r²SCAN gives Co2Hf2Si3Zr (Cmcm) a shear modulus of 111 GPa and a Young's modulus of 274 GPa.

r²SCAN predicts that Sc5Si6 (Cmmm) has a shear modulus of 69 GPa and a Young's modulus of 171 GPa.

r²SCAN predicts that Ba2O13Y2Zn8 (P1) has a shear modulus of 34 GPa and a Young's modulus of 94 GPa.

r²SCAN predicts that CSZr2 (R-3m) has a shear modulus of 102 GPa and a Young's modulus of 253 GPa.

GGA-PBEsol gives GeO5Pb3 (P21) a shear modulus of 24 GPa and a Young's modulus of 56 GPa.

r²SCAN predicts that Fe5Ge2B (I4/mcm) has a shear modulus of 66 GPa and a Young's modulus of 170 GPa.

r²SCAN+rVV10 gives AgBiPd3 (Cm) a shear modulus of 28 GPa and a Young's modulus of 78 GPa.

r²SCAN predicts that B4CaTa (P6/mmm) has a shear modulus of 197 GPa and a Young's modulus of 445 GPa.

r²SCAN gives ErMn4Si4Zr (P4/mmm) a shear modulus of 93 GPa and a Young's modulus of 231 GPa.

r²SCAN gives In4MgPd2 (P4/mmm) a shear modulus of 28 GPa and a Young's modulus of 77 GPa.

r²SCAN+rVV10 predicts that Mg4SSe2Te (R-3m) has a shear modulus of 45 GPa and a Young's modulus of 110 GPa.

r²SCAN+U predicts that ilmenite-type GeMgO3 has a shear modulus of 108 GPa and a Young's modulus of 271 GPa.